cesium lithium americium bromide (Cs₂LiAmBr₆) (Fm3̄m) by r2SCAN+rVV10 → sizes of spin moments (with spin-orbit coupling, Am) 5.63 μB, net spin moment (with spin-orbit coupling) 5.84 μB per formula unit
lanthanum rhodium iridium antimonide (La₂Rh₃IrSb₄) (P4̄m2) by r²SCAN → sizes of spin moments (with spin-orbit coupling, Ir) 0.28 μB, net spin moment (with spin-orbit coupling) 0.69 μB per formula unit
manganese gold bromide (MnAuBr₆) (C2/m) by r2SCAN+U+rVV10 → sizes of spin moments (with spin-orbit coupling, Mn) 4.00 μB
lead protactinium chloride (PbPaCl₆) (C2/m) by r2SCAN+rVV10 → sizes of spin moments (with spin-orbit coupling, Pa) 0.86 μB, net spin moment (with spin-orbit coupling) 0.94 μB per formula unit
cesium strontium vanadium iodide (Cs₂SrVI₆) (Fm3̄m) by r2SCAN+U+rVV10 → sizes of spin moments (with spin-orbit coupling, V) 2.68 μB
LiPtTeO₆ (P3̄1c) by r²SCAN → sizes of spin moments (with spin-orbit coupling, Pt) 0.19 μB, net spin moment (with spin-orbit coupling) 0.76 μB per formula unit
Sc-Ta-Sn compound ScTaSn (P4/nmm) by r²SCAN → sizes of spin moments (with spin-orbit coupling, Sc) 0.19 μB, net spin moment (with spin-orbit coupling) 0.43 μB per formula unit
CoRh6Pt (C2/m) by r²SCAN → sizes of spin moments (with spin-orbit coupling, Co) 2.23 μB